crystal, case, theory, remark, result
Si dangling bond (backed by two O and one Si) with added S near the interface of SiO2 on Si0.75Ge0.25(110) strained to Si, "in the amorphous SiO2, 1.4 Å away from interface 1", HSE06 hybrid DFT, one site in one model; the passivant also bonds to other atoms, "net spin moment (charge state 0) 1 μB; length of the S atom's shortest bond, to Si (charge state 0) 2.133 Å; intrinsic atomic orbital (IAO) charge of the S atom (charge state 0) -0.37 e; largest Hirshfeld spin of one atom, on Si (charge state 0) 0.30 μB"
near-interface V_O(F)_2 defect in the Al2O3/4H-SiC(0001) stack, "0.8 Å into the amorphous Al2O3 from interface 1, the Si face (0001) of 4H-SiC against Al2O3", HSE06 hybrid DFT, one site in one model, net spin moment (charge state 0) 0.00 μB
Si dangling bond (backed by three C) with added SH near the interface of SiO2 on the polar faces of 4H-SiC (model 3), "distance from interface 1 0.7 Å, within 4H-SiC, (0001) Si-face in contact with SiO2", HSE06 hybrid DFT, one site in one model; its depth differs with its charge, "net spin moment (charge state -1) 1 μB; largest Hirshfeld spin of one atom, on Si (charge state -1) 0.39 μB"
a Si dangling bond (backed by three O) with Sb in place of the Si near the interface of nitrided SiO2 on Si(001), 5.9 Å into the amorphous SiO2 from interface 1, HSE06 hybrid DFT, one site in one model, "net spin moment (charge state 0) 0.00 μB; length of the Sb atom's shortest bond, to O (charge state 0) 1.947 Å; intrinsic atomic orbital (IAO) charge of the Sb atom (charge state 0) 1.55 e"
interstitial N near the interface of HfO2/SiO2 on Si(001) (model 2), "0.3 Å into the amorphous SiO2 from interface 3, the second interface of SiO2 with HfO2, bonded to 1 Hf + 1 O + 1 Si at charge 0, bonded to 1 O + 2 Si at charge -1", HSE06 hybrid DFT, one site in one model, "net spin moment (charge state 0) 1 μB; length of the N atom's shortest bond, to O (charge state 0) 1.329 Å; intrinsic atomic orbital (IAO) charge of the N atom (charge state 0) -0.36 e; largest Hirshfeld spin of one atom, on N (charge state 0) 0.56 μB"
an O vacancy near the interface of SiO2 on GaN(1-100), "2.3 Å into the amorphous SiO2 from interface 1, at a site bonded to 2 Si", HSE06 hybrid DFT, one site in one model, "net spin moment (charge state +2) 0.00 μB; shortest distance across the vacancy, Si-Si (charge state +2) 4.35 Å"
silicon vacancy (V_Si) in the vicinity of the Si(111)-Si3N4 interface, "3.7 Å into Si from interface 1, 4-fold Si-coordinated site", HSE06 hybrid DFT, one site in one model; the defect moves or rebonds away from this site, "net spin moment (charge state +1) 1 μB; shortest distance across the vacancy, Si-Si (charge state +1) 3.17 Å; largest Hirshfeld spin of one atom, on Si (charge state +1) 0.48 μB"
one Al adatom on unsupported puckered single-layer SnS, -, HSE06 hybrid DFT, "such sites, shapes and spins missed their lab check", "net spin moment (charge +2) 1 μB; distance from the Al atom to its nearest neighbour, S (charge +2) 2.29 Å; height of the Al atom above the sheet's outer atomic plane (charge +2) 0.84 Å; Bader charge of the Al atom (charge +2) 1.53 e; net spin moment (charge +1) 0.0 μB; distance from the Al atom to its nearest neighbour, S (charge +1) 2.59 Å"
N on O's site with added H near the interface of amorphous Al2O3 on amorphous InGa3Zn2O8, 6.3 Å into the amorphous InGa3Zn2O8 from interface 1, HSE06 hybrid DFT, one site in one model; the passivant doesn't stay bonded at the defect, net spin moment (charge state +6) 0.00 μB
interstitial H near the interface of Al2O3 on cation-terminated In0.5Ga0.5As(001), "7.3 Å into the In0.5Ga0.5As from interface 1, the upper cation-terminated (001) face of In0.5Ga0.5As against Al2O3, bonded to 1 As at charge +1, bonded to 1 Ga at charge -1", HSE06 hybrid DFT, one site in one model, "net spin moment (charge state +1) 0.00 μB; length of the H atom's shortest bond, to As (charge state +1) 1.531 Å; intrinsic atomic orbital (IAO) charge of the H atom (charge state +1) -0.04 e"
C on O's site with added H near the interface of amorphous Al2O3 on amorphous InGaZnO4, 1.2 Å into the amorphous InGaZnO4 from interface 1, HSE06 hybrid DFT, one site in one model; the passivant doesn't stay bonded at the defect; its depth differs with its charge, "net spin moment (charge state +6) 1 μB; largest Hirshfeld spin of one atom, on C (charge state +6) 0.55 μB"
interstitial H near the interface of Al2SiO5 on GaN(0001), "1.8 Å into the amorphous Al2SiO5 from interface 1, the Ga face, (0001), of GaN against Al2SiO5, bonded to 1 O at charge +1, bonded to 1 Si at charge -1", HSE06 hybrid DFT, one site in one model, "net spin moment (charge state -1) 0.00 μB; length of the H atom's shortest bond, to Si (charge state -1) 1.444 Å; intrinsic atomic orbital (IAO) charge of the H atom (charge state -1) -0.13 e"